Simulation summary

| compound | space group | system | method | Gd–As nearest-neighbour bond length for charge 0 [Å] | Gd off-site displacement, q = 0 [Å] |
|---|---|---|---|---|---|
| ordered AlSb$_{0.75}$As$_{0.25}$ | P$\bar{4}$3m, cubic | Gd$_{Al}$, an ordered alloy | HSE06 | 2.78 | 0.24 |
| ordered Ga$_{0.875}$Al$_{0.125}$As | F$\bar{4}$3m, cubic | Gd$_{Ga}$, an ordered alloy, on the 24g site with 4 As neighbours at a mean 2.46 Å | DD-RSH-CAM | 2.73 | 0.18 |